First-principles data

PBEsol+DMFT gives orthorhombic RuAg [Pmma] a largest lasting moment of a d shell in the paramagnet of 0.266 μB, a largest instantaneous moment of a d shell of 1.620 μB and a mass enhancement of the quasiparticles of 1.305. PBEsol+DMFT predicts that trigonal NaRhSe2 [P-3m1] has a largest lasting moment of a d shell in the paramagnet of 0.042 μB and a largest instantaneous moment of a d shell of 1.166 μB. PBEsol+DMFT gives Z-phase TaCrN [P4/nmm] (biaxial ε∥ = -0.5%, (100) plane) a largest lasting moment of a d shell in the paramagnet of 0.128 μB, a largest instantaneous moment of a d shell of 1.871 μB and a mass enhancement of the quasiparticles of 1.196. PBEsol+DMFT predicts that tetragonal Zr3Pd4As4 [I-42m] has a largest lasting moment of a d shell in the paramagnet of 0.000 μB and a largest instantaneous moment of a d shell of 0.828 μB. PBEsol+DMFT gives WTiSi2 [P21/m] a largest lasting moment of a d shell in the paramagnet of 0.097 μB, a largest instantaneous moment of a d shell of 1.630 μB and a mass enhancement of the quasiparticles of 1.073. PBEsol+DMFT gives tetragonal ZrNi2P2 [I4/mmm] (+1% (100) biaxial strain, out-of-plane dimension fixed) a largest lasting moment of a d shell in the paramagnet of 0.033 μB, a largest instantaneous moment of a d shell of 0.956 μB and a mass enhancement of the quasiparticles of 1.082. PBEsol+DMFT predicts that LaZrPd2Sb2 [P-3m1] has a largest lasting moment of a d shell in the paramagnet of 0.022 μB, a largest instantaneous moment of a d shell of 0.708 μB and a mass enhancement of the quasiparticles of 1.005. PBEsol+DMFT predicts that hexagonal TiZn3 [P63/mmc] (using the ZrZn3 cell parameters) has a largest lasting moment of a d shell in the paramagnet of 0.334 μB, a largest instantaneous moment of a d shell of 1.845 μB and a mass enhancement of the quasiparticles of 1.264. PBEsol+DMFT predicts that T′-La2CuO4 [I4/mmm] has a largest lasting moment of a d shell in the paramagnet of 0.152 μB, a largest instantaneous moment of a d shell of 0.727 μB and a mass enhancement of the quasiparticles of 1.452. PBEsol+DMFT gives tetragonal Nb2Si [I4/mcm] a largest lasting moment of a d shell in the paramagnet of 0.102 μB, a largest instantaneous moment of a d shell of 1.734 μB and a mass enhancement of the quasiparticles of 1.103. PBEsol+DMFT predicts that cubic MgNbAl4 [F-43m] has a largest lasting moment of a d shell in the paramagnet of 0.413 μB, a largest instantaneous moment of a d shell of 1.842 μB and a mass enhancement of the quasiparticles of 1.193. PBEsol+DMFT predicts that orthorhombic iron monoboride [Cmcm] (biaxial ε∥ = +1.2%, (001) plane) has a largest lasting moment of a d shell in the paramagnet of 1.032 μB, a largest instantaneous moment of a d shell of 1.953 μB and a mass enhancement of the quasiparticles of 2.858. PBEsol+DMFT gives CrAu5 [Pmmm] a largest lasting moment of a d shell in the paramagnet of 4.473 μB and a largest instantaneous moment of a d shell of 4.537 μB. PBEsol+DMFT gives Mg4TiAg [P4/mmm] a largest lasting moment of a d shell in the paramagnet of 0.822 μB, a largest instantaneous moment of a d shell of 1.963 μB and a mass enhancement of the quasiparticles of 1.544. PBEsol+DMFT predicts that B2 CoZr [Pm-3m] (remark: not the ground state) has a largest lasting moment of a d shell in the paramagnet of 0.570 μB, a largest instantaneous moment of a d shell of 1.525 μB and a mass enhancement of the quasiparticles of 1.825. PBEsol+DMFT gives monoclinic CsVBr6 [C2/m] a largest lasting moment of a d shell in the paramagnet of 0.148 μB and a largest instantaneous moment of a d shell of 1.663 μB. PBEsol+DMFT predicts that orthorhombic CdMnTe2 [Pmm2] (remark: not the ground state) has a largest lasting moment of a d shell in the paramagnet of 4.830 μB and a largest instantaneous moment of a d shell of 4.848 μB. PBEsol+DMFT gives B2 CoFe [Pm-3m] a largest lasting moment of a d shell in the paramagnet of 2.414 μB and a largest instantaneous moment of a d shell of 2.680 μB. PBEsol+DMFT gives hexagonal Zr3Rh2In3 [P-62m] a largest lasting moment of a d shell in the paramagnet of 0.033 μB, a largest instantaneous moment of a d shell of 1.230 μB and a mass enhancement of the quasiparticles of 1.026. PBEsol+DMFT predicts that monoclinic CoTe5 [P2/m] (at p = 1 GPa) has a largest lasting moment of a d shell in the paramagnet of 0.322 μB, a largest instantaneous moment of a d shell of 1.352 μB and a mass enhancement of the quasiparticles of 1.265. PBEsol+DMFT gives orthorhombic Hf6Mo3TlIn2 [Cmmm] a largest lasting moment of a d shell in the paramagnet of 0.083 μB, a largest instantaneous moment of a d shell of 1.677 μB and a mass enhancement of the quasiparticles of 1.038. PBEsol+DMFT gives tetragonal NiPt2Rh [P4/mmm] a largest lasting moment of a d shell in the paramagnet of 0.439 μB, a largest instantaneous moment of a d shell of 1.269 μB and a mass enhancement of the quasiparticles of 1.645. PBEsol+DMFT predicts that rhombohedral chromium silicon tritelluride [R-3] (uniaxial strain ∥ [1-100]: +2.4%, transverse dimensions constant) has a largest lasting moment of a d shell in the paramagnet of 3.477 μB and a largest instantaneous moment of a d shell of 3.669 μB. PBEsol+DMFT predicts that triclinic HfZrTiTeS5 [P1] has a largest lasting moment of a d shell in the paramagnet of 0.039 μB and a largest instantaneous moment of a d shell of 1.440 μB. PBEsol+DMFT predicts that tetragonal V2Co3Al [P4/mmm] has a largest lasting moment of a d shell in the paramagnet of 0.941 μB and a largest instantaneous moment of a d shell of 1.922 μB. PBEsol+DMFT predicts that cubic MoMn2Al [Fm-3m] has a largest lasting moment of a d shell in the paramagnet of 1.344 μB, a largest instantaneous moment of a d shell of 2.437 μB and a mass enhancement of the quasiparticles of 2.611. PBEsol+DMFT gives tetragonal Cs2TlVSe4 [I-42m] a largest lasting moment of a d shell in the paramagnet of 0.055 μB and a largest instantaneous moment of a d shell of 1.748 μB. PBEsol+DMFT gives TiHfS2Se2 [P-3m1] (at 6 GPa) a largest lasting moment of a d shell in the paramagnet of 0.023 μB, a largest instantaneous moment of a d shell of 1.476 μB and a mass enhancement of the quasiparticles of 1.070. PBEsol+DMFT gives trigonal Hf2CrN [P-3m1] a largest lasting moment of a d shell in the paramagnet of 2.758 μB and a largest instantaneous moment of a d shell of 3.272 μB. PBEsol+DMFT predicts that hexagonal V5MoN6 [P-62m] has a largest lasting moment of a d shell in the paramagnet of 0.074 μB, a largest instantaneous moment of a d shell of 1.670 μB and a mass enhancement of the quasiparticles of 1.219. PBEsol+DMFT gives VW2 [I4/mmm] a largest lasting moment of a d shell in the paramagnet of 0.072 μB, a largest instantaneous moment of a d shell of 1.780 μB and a mass enhancement of the quasiparticles of 1.075. PBEsol+DMFT gives monoclinic Ti2TaAl3 [P2/m] a largest lasting moment of a d shell in the paramagnet of 0.209 μB, a largest instantaneous moment of a d shell of 1.632 μB and a mass enhancement of the quasiparticles of 1.170.